compound & space group & case & functional & remark & activation energy for P-vacancy-mediated diffusion at equilibrium under Mo-rich conditions, referenced to the most stable site [eV] & equilibrium activation energy Q for diffusion via P vacancies in the P-rich limit, measured from its lowest-energy site [eV] \\
\hline
MoP & P$\bar{6}$m2, hexagonal & Sn impurity, Δμ$_{i}$ ≤ 0 and vacancy E$_{f}$ ≥ 0 as the only bounds on the rich limits, no limits from other compounds & RPBE on r²SCAN geometries & the same calculation in r2SCAN missed its lab check & 3.52 & 4.78 \\